{"compound": "Mg2ZnHg3Se3Te3", "space_group": "Cm, No. 8", "method": "DFT (PBEsol)", "lowest optical phonon at the zone centre (negative if imaginary) [cm⁻¹]": 25.58}
{"compound": "Cu2ZnI2Cl2", "space_group": "Cmm2, No. 35", "method": "MS-B86bl", "calculated band gap [eV]": 1.7}